Simulation summary

Compound; Space group; Functional; Shear modulus [GPa]; Young's modulus [GPa]
Ca2ZnN; Cmcm; r²SCAN; 19; 49
BiSc3S6; Pnma; r2SCAN+rVV10; 33; 85